First-principles data

Q: What does rev-vdW-DF2//r2SCAN+rVV10 give for Ga(NMe2)3 adsorbed on bare amorphous InGaZnO4 (intact molecule, surface coverage 0.86 nm^-2) (remark: not checked against measurements; the gap nearly closes, so it's sensitive to the cell and method; one small patch, and a learned potential made the glass; counts from the monomer, though the vapour can be largely dimers; a bond of the surface opens)?
A: The E_slab+ads − E_slab − E_ads,free is -3.58 eV.